DFT results

PBE+D3(BJ) gives a sheet of Ga$_2$AlIn$_3$S$_3$Se$_3$ in Cm, No. 8 (thickness of 3 layers) (remark: doubtful) an ionization energy of 4.93 eV.
DFT (r2SCAN) predicts that a 2D form of Ge₄SSeTe₂ in Pm (2-layer slab) (remark: doubtful) has an ionization energy of 4.38 eV.
PBE+rVV10L predicts that a sheet of β-gallium selenide in P6$_3$/mmc, No. 194 (thickness of 2 layers) has an ionization energy of 5.51 eV. As measured, GaSe (phase not stated) has an ionisation energy of 5.4 eV.
DFT (LDA) predicts that the (110) surface of Cs2MoTlF6 in Fm-3m (13.5 Å film) has an ionization energy of 2.97 eV.
HSEsol predicts that a (111)-oriented antifluorite potassium sulphide surface (film thickness 17.2 Å) has an ionization energy of 3.92 eV.
HSE06@PBE gives a (11$\bar{2}$0)-oriented Zn$_3$MgO$_4$ surface in P3m1, No. 156 (film thickness 6.5 Å) an ionization energy of 7.40 eV.
DFT (PBEsol) gives a (010)-oriented CoIn$_2$Na$_3$O$_6$ surface in C2/m, No. 12 (film thickness 4.7 Å) an ionization energy of 3.46 eV.
HSE06@PBE predicts that the (010) surface of ZnAs (zinc monoarsenide) in Pbca, No. 61 (film thickness 11.0 Å) has an ionization energy of 5.17 eV.
optB88-vdW predicts that the (110) surface of Ca3BN3 in P4/mmm (7.6 Å film) has an ionization energy of 2.78 eV.
PW91 gives the (11-20) surface of TiSiC2 in P3m1 (4.9 Å film) an ionization energy of 4.28 eV.
DFT (LDA) predicts that a sheet of BN in Fmm2 (5 layers) has an ionization energy of 5.98 eV.
PBE0@PBE gives a (100)-oriented beta-gallium(III) oxide surface in C2/m, No. 12 (film thickness 18.2 Å) an ionization energy of 8.79 eV.